DFT results

compound	space group	theory	result
AmS3	No. 11	r2SCAN+rVV10	formation energy -1.22 eV/atom
Sr4CrMoO8	No. 12	r2SCAN+U	bulk modulus 138 GPa
FeIr2Cu	No. 12	r2SCAN	resistivity times mean free path along worst axis 13.9 ×10⁻¹⁶ Ω m²
V2O4F	No. 9	r2SCAN+U shifted to the HSE06 gap	onset of direct absorption at 1 per μm 2.89 eV; calculated onset above band gap 0.11 eV; onset of direct absorption at 10 per μm 4.32 eV; direct absorption at 589 nm 0.00 per μm; efficiency of an ideal solar cell 0.5 μm thick by direct absorption 5.7 %
ScAuZnGa	No. 216	r2SCAN	unscreened plasma energy of free electrons 5.92 eV; lowest plasmon 13.52 eV; plasmonic quality −ε1/ε2 at 633 nm 0.51; sunlight absorbed by an opaque piece 36 %; daylight through a 10 nm film 23 %; mean interband ε2 from 800 to 2500 nm 30
ZrSnSb	No. 129	r2SCAN	field gradient Vzz (Sb) 5.38 ×10²¹ V/m²; field gradient's asymmetry (Sb) 0.00; quadrupole coupling size (Sb) 70.6 MHz; highest NQR line (Sb) 21.2 MHz
CH6MnN10	P21/c	r2SCAN+rVV10	electron effective mass 2.50 m_e
C15H14O2S	P-1	HSE06	calculated least direct gap 2.74 eV; calculated band gap with spin-orbit coupling 2.73 eV